Calculated properties

When RbPoO3 in Pm-3m, cubic is calculated with r²SCAN, the magnetic moment per atom is 0.0 μB per atom.
We ran r²SCAN+rVV10 on AlGeBi in P1, triclinic and found that its E_f is 0.1 eV/atom.